Simulation summary

MACE-MPA-0 (machine-learned potential) predicts that ZrMoSi [Pnma, No. 62] has a mean atomic volume of 17.0 Å³/atom. HSE06 predicts that Ir₂AuZn₃ [P2/m, No. 10] has a mean atomic volume of 14.2 Å³/atom. PBEsol gives Zn₂SnGeAs₄ [I4̄, No. 82] a compression modulus of 64 GPa. PBEsol predicts that a neutral germanium-on-molybdenum antisite defect (Ge_Mo) (next to 10 Si) in W₂Mo₂GeSi₇ [P4mm, No. 99] (48-atom cell, from the pure elements) has a ΔEf of 5.69 eV. r²SCAN gives the (110) face of Ti₂Fe [I4/mmm, No. 139] (12.5 Å film) a mean distance to the closest neighbouring atom of 2.466 Å, a z_max − z_min of the slab's atomic positions of 10.44 Å and a smallest interatomic separation of 2.408 Å. r²SCAN predicts that Sc₂Ti₂CBi₂ [I4/mmm, No. 139] has a mean atomic volume of 19.6 Å³/atom. r2SCAN+SOC predicts that lead at the magnesium position (Pb_Mg) in MgWPt₂ [P4/mmm, No. 123] (1 in 8) has a N(E) within ~0.4 eV of EF of 0.482 states/eV per atom. r²SCAN gives IrSn₂Pb₂ [Pnc2, No. 30] a mean atomic volume of 25.2 Å³/atom. HSE12s predicts that Zr2PdAl [P4/mmm] has a N(E) within ~0.2 eV of EF of 0.602 states/eV per atom. mBEEF predicts that the (112̄0) face of GeSi₅C₂ [P3m1, No. 156] (5.0 Å film) (remark: doubtful: it includes the strain energy of another functional's geometry) has a specific surface energy of 0.95 J/m^2. PET-OMat-S (machine-learned potential) predicts that Sr2Ca2SiGe3N4 [Pm] has a heat of formation of -0.68 eV per atom. rev-vdW-DF2 gives indium at the tin position (In_Sn) in TiSn₂PtS₈ [P3̄m1, No. 164] (1 in 6) a substitutional energy of 0.47 eV. LDA predicts that K3V5O14 [P31m] has a theoretical max. energy gap near EF of 2.111 eV and a theoretical energy separation between the highest filled and lowest empty states of 2.111 eV. PBEsol predicts that the (100) face of HfNi₂Cu [I4/mmm, No. 139] (3.8 Å film) (remark: doubtful) has a N(E) within ~0.2 eV of EF of 1.011 states/eV per atom. BLYP gives Mg₃La₃AuIn₂ [P6̄2m, No. 189] a theoretical Eg of 0.00 eV. r²SCAN predicts that the (100) face of Al₅P₂AsSb₂ [Imm2, No. 44] (8.2 Å film) has a theoretical direct band gap of 1.463 eV.